Computed values

otherwise hydrogen-saturated 2×1 germanium (001) surface, band of the symmetric stretch of H bonded to B and Ge (mixed with the antisymmetric stretch of H bonded to B and Ge; one mode per cell) at the reacting site after the step B2H6(g) → BH3* + BH3(g) (at the two atoms of one dimer (bare Ge and bare Ge)), 2.6 nm² per periodic cell by r2SCAN+rVV10 (remark: the product may have lower forms) => weight of the assigned motion in the band 76 %
gaseous CoH(PF3)3 by PW6B95-D3(BJ)//ωB97X-D3(BJ) => S–T gap (E$_{triplet}$ − E$_{singlet}$) 20.4 kJ mol⁻¹
OH-terminated Si(111) (one OH per surface Si atom), O atom (in Cl2MoO2; bonded to Mo; accepting an H bond from O) of reacted MoO2Cl2 (split into Cl2MoO (on O) and O (on Si)), adsorbate coverage of 0.87 per nm² by r2SCAN+rVV10 (remark: an idealized termination; other products may be lower) => internuclear distance of the oxygen-molybdenum bond 1.67 Å, H···acceptor distance of the hydrogen bond accepted from O 1.83 Å, height above the topmost non-hydrogen atom of the adsorbate-free surface 1.1 Å
SiH2(NEt2)2 adsorbed on bare GaAs(110), coverage 0.55 per nm², intact by HSE06-D3//r2SCAN+rVV10 (remark: the same calculation in r2SCAN+rVV10 missed its lab check) => E$_{ads}$ (negative for stable adsorption) -1.29 eV
amorphous oxide with a metal composition of In:Ga:Zn = 1:4:1, In atom (bonded to 7 O; to 6 O without the defect; 2.78 Å from the defect) at interstitial H (charge +1; as a hydroxyl; nearest metals Zn at 2.4 Å, In at 2.7 Å, In at 2.8 Å, Zn at 2.9 Å and Ga at 3.2 Å) by r²SCAN (remark: not checked against measurements; a learned potential made the glass; without the cell's charged background, about 0.2 eV higher per unit of positive charge; with the core hole its sign may differ) => initial-state In 1s core-level binding energy shift relative to the In average in the defect-free film 0.38 eV, initial-state ΔBE(In 1s) vs. the same atom without the defect 0.34 eV
exchange reaction Mo(CH$_{3}$)$_{3}$F$_{3}$(g) + Al(CH$_{3}$)$_{3}$(g) → Mo(CH$_{3}$)$_{4}$F$_{2}$(g) + Al(CH$_{3}$)$_{2}$F(g) by ωB97X-D3(BJ) => internuclear separation of the reacting Mo–F bond in the first reactant 1.84 Å, Mo-F Mayer BO (reacting bond, reactant 1) 0.96, q(Mo) (Hirshfeld, reactant 1) 0.91 e, R_Al–C (reacting bond in reactant 2) 1.96 Å, Al–C Mayer bond order in the second reactant (reacting bond) 1.05, Hirshfeld (stockholder) charge of aluminum in the second reactant 0.59 e
6-atom Nb cluster on bare distorted cubic TaN(100), lowest-lying isomer found, unreacted with the support by r2SCAN+rVV10 (remark: this method missed its lab check; rests on an intact structure that is metastable against reacting with the surface; the slab's magnetism may be an artefact; a soft, vacancy-free slab, unlike the real crystal) => E$_{b}$ = [n E$_{adatom}$/slab − E$_{cluster}$/slab − (n − 1) E$_{slab}$]/n 1.71 eV, adatom detachment energy (one atom, final state an isolated adatom) 2.66 eV, formation energy per metal atom (reference: bulk metal) 0.94 eV, E$_{b}$/n relative to isolated gas-phase atoms (positive = bound) 5.82 eV, fragmentation energy into adsorbed clusters of 4 and 2 atoms 2.38 eV, fragmentation energy into adsorbed clusters of 3 and 3 atoms 3.63 eV
Ge(001)-(2×1):H surface, apart from the reacting sites, reaction SiH3CH3(g) → SiH3* + CH3* (dissociative adsorption; SiH3 goes to the Sn atom and CH3 to the Ge atom) at neighbouring atoms of two dimers in one row (bare Ge and bare Sn), in-plane supercell area 2.56 nm² by rev-vdW-DF2//r2SCAN+rVV10 (remark: r2SCAN+rVV10 missed its lab check on barriers) => activation barrier relative to the adsorbed state 1.43 eV, transition-state energy relative to the separated reactants 0.98 eV, backward reaction barrier 2.07 eV, energetic span δE, max(E$_{j}$ − E$_{i}$) with state j after state i 1.43 eV
Y$_{3}$Al$_{5}$O$_{12}$ garnet, substitutional palladium on the aluminum site, 16a site, CN = 6 (O), d$_{avg}$ = 1.92 Å by r²SCAN (remark: the spin is unsure) => number of unpaired electrons (q = +1) 0.0, number of unpaired electrons (q = 0) 1, number of unpaired electrons (q = -1) 2, number of unpaired electrons (q = -2) 1, number of unpaired electrons (q = -3) 0.0, Pd site-projected magnetic moment inside the PAW augmentation sphere, defect charge 0 0.63 Bohr magnetons
bare Co(0001), surface Co atom (bonded to 9 Co, and to Cl of the adsorbate; 0.1 Å above the adsorbate-free surface's top heavy atom; one of 5 alike) beside the adsorbed product of the step AlCl3 → AlCl2* + Cl*, coverage 1.19 per nm² by RPBE ΔSCF on r2SCAN+rVV10 geometries (remark: its lab check passed, but had no case like this; its calibration, in a metal, may not carry over; the product may have lower forms; about the mean of a spin-split line) => Co 2p3/2 binding energy (referenced to the Fermi level, calibrated to one measured line) 778.07 eV
MoO$_{2}$Br$_{2}$(ads) → MoO$_{2}$Br(ads) + Br(ads) on Si-terminated Mo$_{3}$Si(110), N(CH$_{3}$)$_{2}$-precovered at 3.7 nm⁻², slab cell with a surface area of 1.35 nm² by harmonic transition-state theory on RPBE//rev-vdW-DF2 (remark: the layer rearranges into a higher form than its reference, and a lower one may exist; the barrier may be too high, as the path starts above the reactants' lowest state; the search may have missed a lower arrangement of the layer; may be too fast, as any rise to the separated fragments isn't counted; the reactant is unbound in this method, so this means little) => decadic logarithm of the forward rate coefficient in s⁻¹ at 200 °C 11.0, decadic logarithm of the forward rate coefficient in s⁻¹ at 300 °C 11.3, decadic logarithm of the forward rate coefficient in s⁻¹ at 400 °C 11.5
elementary step SiBrCH$_{3}$* + * → CH$_{3}$* + SiBr* on Si-terminated Mo$_{5}$Si$_{3}$(110) by harmonic transition-state theory on optB88-vdW//rev-vdW-DF2 (remark: the same calculation in rev-vdW-DF2 missed its lab check on barriers) => decadic logarithm of the forward rate coefficient in s⁻¹ at 200 °C -4.2, decadic logarithm of the forward rate coefficient in s⁻¹ at 300 °C -1.2, decadic logarithm of the forward rate coefficient in s⁻¹ at 400 °C 0.9, log₁₀(k_−1/s⁻¹), reverse step, per site with θ = 1 for each reacting adsorbate, T = 300 °C 2.3
ferroelectric Pca2_1 Hf$_{0.5}$Zr$_{0.5}$O$_{2}$(001) film sandwiched between O-terminated RuO$_{2}$(100) electrodes under short-circuit conditions, 8 cation planes thick, ordered alloy, rutile RuO2 strained to fit the film, abrupt single-domain model, polarization counted from cubic fluorite, with 1/2 H added for each outermost cation at its top interface, at the top electrode by spin-polarized r2SCAN+rVV10 on geometries relaxed without spin (remark: the same calculation in r2SCAN+rVV10 missed its lab check; an electrode reconstructed; sensitive to spin; includes any change in the interface's bonding) => change in electron Schottky barrier height on polarization reversal (P away from minus toward the electrode) 0.93 eV
a bilayer of MoSSe (Se-Mo-S from the bottom) on MoSSe (S-Mo-Se from the bottom) sliding from AbA BcB to AbA CaC stacking, under a vertical pressure of 1 GPa, sites lettered from the bottom, anions in capitals by r2SCAN+rVV10 (remark: not checked against measurements) => E$_{DW}$ (shear wall, FK model) 1.004 eV/nm, FK-model line energy of a tensile stacking boundary 1.627 eV/nm, Frenkel–Kontorova soliton width for a tensile wall 5.88 nm
TiN(111), with a full layer of NH in the places of the next N, C atom (in C4H13N2Si; bonded to 3 H and N; one of 4 alike) of the adsorbed product of the step N-H* + SiH(NMe2)3 → N-SiH(NMe2)2* + HNMe2, coverage 1.08 per nm² by PBEsol ΔSCF on r2SCAN+rVV10 geometries (remark: its lab check passed, but had no case like this; an idealized termination; the product may have lower forms; the hole is probably overscreened in this small cell) => C 1s binding energy (referenced to the Fermi level, calibrated to one measured line) 286.83 eV
bixbyite In$_{2}$O$_{3}$, substitutional vanadium on the indium site, charge +1, spin 1/2, on the In site with 6 O at a mean 2.19 Å, about C2 symmetry, nucleus: In with 6 O at 2.11 to 2.26 Å, 3.83 Å from the atom with the most spin, mean of 2 alike by HSE06 => quadrupolar coupling constant C$_{Q}$ of ¹¹⁵In -153 MHz, electric field gradient asymmetry parameter 0.27, spin density integrated over the atom's Voronoi cell 0.001 electrons, atomic s spin population ρ$_{s}$ (PAW sphere) 0.001 electrons
wurtzite AlN (space group P63mc), B on Al's site next to Y on Al's site, charge 0, atom: B with 3 N at 1.47 to 1.55 Å, part of the defect by HSE06 ΔSCF on r2SCAN geometries (remark: such values missed their lab check, which had only other elements) => B 1s core-level shift with respect to B_Al in the 0 charge state -0.14 eV
amorphous oxide with a metal composition of In:Ga:Zn = 1:3:6, nearest metal to an H on metal at interstitial H (charge -1) by r2SCAN ΔSCF (remark: not checked against measurements; a learned potential made the glass; some sites include a lasting rearrangement of the glass; most sites probably have a lower form) => 1σ width of the Ga 2p core-level shift (CLS) distribution for the 8 sites where that species is Ga 0.24 eV, 1σ width of the Zn 2p core-level shift (CLS) distribution for the 23 sites where that species is Zn 0.27 eV
amorphous SiO2 with 4.1 OH per nm², band of the Si-O stretch of OH bonded to Si (mixed with the bend of OH bonded to Si; motion of the slab's own bonds; the higher in wavenumber of 2 such; one mode per cell) at the reacting site after the step O-H* + Si(nPr)Cl3 → O-Si(nPr)Cl2* + HCl, 1.5 nm² cell by r2SCAN+rVV10 (remark: not checked against measurements; one small patch, and a learned potential made the glass; the product may have lower forms) => per-cell infrared absorption intensity for light polarized normal to the surface 0.0 km/mol
ZnTe (F-43m) with Ga on 6.25% of the Zn sites (1.1×10²¹ cm⁻³), periodic array of neutral dopants, at the undoped r2SCAN+rVV10 lattice, no spin-orbit coupling by HSE06 on r2SCAN geometries (remark: not checked against measurements; its carriers are neither clearly free nor bound) => calculated center of gravity of the majority-spin in-gap impurity band relative to the valence-band maximum 1.75 eV, calculated lower edge of the majority-spin in-gap impurity band relative to the VBM 1.39 eV, calculated highest energy of the dopant-induced gap band in the majority spin channel with respect to the VBM 1.80 eV, proportion of majority-spin in-gap impurity band states occupied by electrons 100 %, Ga contribution to the majority-spin impurity band in the band gap 31 %, fraction of the majority-spin in-gap impurity band localized on the nearest neighbors of Ga 51 %
reaction hfac* → CHC(CF3)O* + CF3CO* on Ir(100), hfac: hexafluoroacetylacetonate by r2SCAN+rVV10//rev-vdW-DF2 (remark: not checked against measurements) => reaction energy for separately adsorbed reactants and products -0.76 eV
Ta_Hf + V_S complex in suspended monolayer 1T-HfS$_{2}$ by rev-vdW-DF2 (remark: a carrier spreads over the cell; such values missed their lab check) => E(0/1+) - E$_{VBM}$ 0.98 eV, E$_{CBM}$ - E(0/1+) 0.24 eV, absolute (+1/0) transition level (vacuum level = 0) -5.54 eV
amorphous Ta2O5, reaction Ta-O + H2S → Ta-SH + H-O of one molecule with one Ta-O bond, lowest found in a search over such bonds by r2SCAN+rVV10 (remark: this method missed its lab check on reaction energies; a learned potential made the glass; the search is unsure in glasses with a metal; the attacked bond doesn't fully break) => energy of reaction from the separated gas molecule and glass, negative when energetically favored -0.15 eV
amorphous In-Zn oxide (In:Zn = 1:3), O atom (bonded to 1 In and 3 Zn; 3.00 Å from the defect) at an O vacancy with one H 3.4 Å away (charge -1; as H on metal; the missing O was bonded to 4 Zn; the metals nearest to the vacant site are In at 1.8 Å, Zn at 1.9 Å, Zn at 1.9 Å, Zn at 2.7 Å and Zn at 3.1 Å) by HSE06 on r2SCAN geometries (remark: such values missed their lab check; a learned potential made the glass; it may ionize in a larger cell; metals trap two of the electrons, and in HSE06 such forms are almost never as stable as charge +1) => nuclear quadrupole coupling constant C_Q of ¹⁷O 2.20 MHz